Calculated properties

Fe2Au5As3 (Pm) was studied in r²SCAN+rVV10 (remark: the magnetic order is undecided), where its largest atomic moment equals 3.10 μB, its magnetisation equals 0.14 T, its size of the spin polarisation at Fermi level equals 6 % and its lead of parallel spins over the best other order equals 4 meV per magnetic atom.

Within r²SCAN+rVV10, a (101)-oriented MnS2 surface (Pnnm) is found to have a work function of 5.5 eV.

Within r²SCAN, the (100) surface of MgCdO2 (I41/amd) is found to have an ionization potential of 4.6 eV.

Zn3InGaN4 (P63cm) was studied in r²SCAN, where its density equals 6.48 g/cm³, its energy above competing phases equals 51 meV/atom and its cohesive energy equals 3.33 eV/atom.

Within r²SCAN+rVV10, Au2RuSe3 (Pm) is found to have a magnetic moment of 0.0 μB/atom.

LiCu3MnTeO6 (C2) (start: HSE06) was studied in DFT (HSE06), where its band gap of the HSE06 run from which G0W0 starts equals 1.97 eV.

BiGaO2(CO3) (Cmcm) was studied in r²SCAN+rVV10, where its volume equals 12 Å³/atom.

Within r²SCAN, ordered Cs0.75Rb0.25Au (Im-3m) is found to have a density of 6.95 g/cm³, an energy above competing phases of 13 meV/atom and a cohesive energy of 2.40 eV/atom.

TiV3N4 (Cmmm) (no spin) was studied in r²SCAN, where its bulk modulus equals 326 GPa.

Within G₀W₀@r²SCAN, TlBaF5 (Pnma) is found to have a calculated excess of the least direct gap over the band gap by G0W0, before the exciton of 0.00 eV.

K5SiN3 (P-1) was studied in r²SCAN, where its formation energy equals -0.4 eV/atom.

Within PBEsol+DMFT at 600 K with a fixed double counting, paramagnetic, CrRu4Ga2Al (P4/mmm) is found to have a paramagnet's gap by DMFT of 0.0 eV, a mass enhancement by DMFT of 1.90, an electronic heat capacity coefficient γ by DMFT, per formula unit of 41.1 mJ/(mol K²), an instantaneous local moment by DMFT of 2.4 μB and a lasting local moment by DMFT of 1.50 μB.

Within r²SCAN, Tl2PoTe3 (R-3m) is found to have a bulk modulus of 19 GPa.

Within r²SCAN+rVV10, AlTa3N6 (C2/m) is found to have a volume of 12 Å³/atom.

Pt2CrTiO6 (P-1) was studied in r²SCAN+U, where its formation energy equals -1.8 eV/atom.

NiCr2GeO6 (R3) was studied in r²SCAN, where its bulk modulus equals 232 GPa.